DFT results

crystal; system; theory; Wiberg bond index of the forming Sc–F bond
the first transition state in the aqueous cleavage of the Sc-O bond of Sc(OH)2(H2O)-OSc(OH)2(H2O) (a cluster model of Sc2O3) by HF with H3O⁺; "3 further explicit waters, etchant at 1 mol/L, its parts already together, a path on which the metal first binds the new group; at this point: Sc-F forms"; ωB97M-V/SMD//B3LYP-D4; 0.07